Simulation summary

## SnNi6W (P4/mmm)
rVV10 results
calculated band-gap energy: 0.00 eV

## LuAl (Pm-3m), +0.8% uniaxial strain along [001]
SCAN+rVV10 results
average DOS within approximately ±0.2 eV of the Fermi level: 0.360 states/eV per atom
average band velocity magnitude at EF: 6.757 10⁵ m/s
E_strain: 0.390 meV/atom
uniaxial stress (tension positive): 0.836 GPa

## BaSO4 (I41/amd)
DFT (LDA) results
single-crystal elastic constant C11: 123.7 GPa
single-crystal elastic constant C12: 15.81 GPa
single-crystal elastic constant C13: 48.45 GPa
single-crystal elastic constant C33: 190.6 GPa
single-crystal elastic constant C44: 20.88 GPa

## NbRu2Fe (I4/mmm)
PBEsol+DMFT results
largest screened d-shell local moment in the paramagnetic phase: 2.829 μ_B
max. d-shell μ_inst: 2.995 μ_B

## SnZnNa2S4 (I-42m)
DFT-PBEsol results
single-crystal elastic constant C33: 68.66 GPa
single-crystal elastic constant C44: 2.82 GPa
Γ-point frequency of the computational cell's topmost phonon branch: 337.6 1/cm
VRH Poisson's ratio: 0.408

## SrBaGe (F-43m)
PET-MAD-S 1.6+D3(BJ) (machine-learned potential) results
incompressibility: 29 GPa

## InGaS2Se (Cmc21), -0.75% uniaxial strain along [010]
r2SCAN+rVV10 results
V/N: 23.2 A^3/atom

## Zn4SnSe5 (Imm2), +1% biaxial strain in the (001) plane, other dimensions held
DFT-HSE06 results
calculated band-gap energy: 1.52 eV

## ZnMnSe2 (P-4m2)
DFT-HSE06 results
remark: not the ground state
calculated band-gap energy: 1.80 eV

## Bi2K2O2SSe (P4mm)
DFT-r2SCAN results
calculated smallest direct gap: 1.394 eV

## Al3GaSb4 (P-4m2)
PET-OMAD-S (machine-learned potential) results
remark: without LO-TO splitting
ω_max(Γ): 337 1/cm

## 2H-WSe2 (P63/mmc), +6.75% shear strain between [1-100] and [11-20]
rev-vdW-DF2 results
E_strain: 22.45 meV/atom
shear component of the stress tensor: 5.089 GPa